At the r2SCAN+D3(BJ) level, neutral antisite C on the N sublattice (CN) (site 5 of 5) in Ti5NbCN5 in P3m1 (supercell size: 48 atoms) shows an average DOS within approximately ±0.4 eV of the Fermi level of 0.346 states/eV per atom.
According to r2SCAN, a neutral In vacancy (VIn) (next to 2 As and 2 P) in In4NP2As in Pmm2 (supercell size: 32 atoms) has an average DOS within approximately ±0.4 eV of the Fermi level of 0.247 states/eV per atom.
At the r2SCAN+SOC level, Pt9CuZn2 in P4/mmm (remark: doubtful: it includes the strain energy of another functional's geometry) shows a ΔEf of -0.26 eV per atom.
According to r2SCAN+D3(BJ)-ATM, CuAgIrBr6 in R3 (remark: doubtful: it includes the strain energy of another functional's geometry) has a ΔEf of -0.57 eV per atom.
According to PBEsol, the (100) surface of SrNi2Si in Pmmn (4.0 Å film) has an average DOS within approximately ±0.2 eV of the Fermi level of 0.455 states/eV per atom.
According to r2SCAN, the Ta6Nb5(001) surface in C2/m (t_film = 6.2 Å) has an E_surf of 2.80 J m-2.
At the r2SCAN level, Mn substituting for Si (next to 3 Ge and 1 Si) in SiGe in Cm (1 in 18) shows a unit-cell parameter a of 13.02 angstrom, a cell parameter along the b axis of 3.936 angstrom, a c lattice constant of 5.556 angstrom, an average of the 4 shortest interatomic distances from the doping site of 2.441 angstrom and a ΔV_atom/V_atom of 0.577 %.
At the r2SCAN level, a neutral Sc vacancy (VSc) (12-fold site) in Sc4CoSb in C2/c (vs. pure elements, 24 atoms/cell) shows an E_form of 2.05 eV.
At the HSE06 level, Cr at the Nb position (CrNb) in strontium aluminum niobate in Fm-3m (1-in-4 replacement) shows a substitutional energy of 5.93 eV.
According to PET-OMat-S (machine-learned potential), the trivanadium tetrasulfide(110) surface in C2/m (t_film = 15.3 Å) (remark: not the ground state) has an E_surf of 0.86 J m-2.
According to PBEsol, SnGe2C3Si2 in P1 has a mean atomic volume of 14.3 Å^3/atom.
At the r2SCAN+D3(BJ) level, Mg at the In position (MgIn) (site 2 of 2) in In3Te4 in R-3m (1-in-12 replacement) shows a unit-cell parameter a of 4.273 angstrom, a c lattice constant of 41.06 angstrom, an average of the 6 shortest interatomic distances from the doping site of 2.988 angstrom and a ΔV_atom/V_atom of -0.024 %.